Computed values

At the DFT (PBEsol) level, a phosphorus atom occupying a tellurium lattice site (PTe) (4-fold site) in Pt4AgTe8 (#119) (site fraction 1/16) shows an energy of substitution of 0.15 eV.

According to DFT (r2SCAN), a palladium atom occupying a phosphorus lattice site (PdP) (site 1 of 4) in monoclinic ZnP2 (site fraction 1/32) has an energy of substitution of 1.59 eV.

According to DFT (r2SCAN), Se substituting for S (site 2 of 4) in Ag2ZnSiS4 (Pc) (1 in 16) has an energy of substitution of 0.35 eV.

At the DFT (r2SCAN) level, a gold atom occupying a palladium lattice site (AuPd) in PdNi6 (#139) (site fraction 1/5) shows an energy of substitution of 0.34 eV.

At the optB88-vdW level, Cu substituting for Ta in M'-YTaO4 (P2/c) (1 in 4) (remark: doubtful: it includes the strain energy of another functional's geometry) shows an energy of substitution of 12.23 eV.

According to BEEF-vdW, Sn substituting for Tl (10-fold site) in Sr5Tl3 (Fmmm) (1 in 12) (remark: doubtful: it includes the strain energy of another functional's geometry) has an energy of substitution of -0.80 eV.

According to DFT (PBEsol), Ru substituting for Co (site 1 of 3) in La2Co5B4 (Fmmm) (1 in 15) has an energy of substitution of -0.29 eV.

According to r²SCAN+rVV10, a bromine atom occupying a sulfur lattice site (BrS) (site 2 of 2) in Tl3BS3 (#11) (site fraction 1/12) (remark: doubtful) has an energy of substitution of 0.71 eV.

According to mBEEF, a titanium atom occupying an yttrium lattice site (TiY) in LaY2Ni4Zn2 (#12) (site fraction 1/8) (remark: doubtful: it includes the strain energy of another functional's geometry) has an energy of substitution of 0.95 eV.

At the WC level, Sb substituting for Te (site 3 of 3) in Ag2AlTe3 (Cc) (1 in 18) (remark: doubtful: it includes the strain energy of another functional's geometry) shows an energy of substitution of 0.20 eV.

At the DFT-LDA level, Bi substituting for Te (site 1 of 7) in Cd8SeTe7 (P3m1) (1 in 21) (remark: doubtful: it includes the strain energy of another functional's geometry) shows an energy of substitution of 1.78 eV.

At the DFT (r2SCAN) level, a titanium atom occupying a niobium lattice site (TiNb) in Ba2LaNbO6 (#148) (site fraction 1/4) shows an energy of substitution of 1.96 eV.

At the vdW-DF2 level, a bismuth atom occupying a tin lattice site (BiSn) in La3Y2Sn3 (#193) (site fraction 1/12) (remark: doubtful: it includes the strain energy of another functional's geometry) shows an energy of substitution of -0.16 eV.

According to DFT (PBEsol), an aluminum atom occupying a silicon lattice site (AlSi) in Ag2CuSiS4 (#82) (site fraction 1/4) has an energy of substitution of -0.15 eV.

At the vdW-DF2 level, Mn substituting for Si in B20 CoSi (P213) (1 in 16) (remark: doubtful: it includes the strain energy of another functional's geometry) shows an energy of substitution of 0.45 eV.

According to rVV10, Mg substituting for Ta (site 2 of 2) in TaSe3 (P21/m) (1 in 8) has an energy of substitution of 1.39 eV.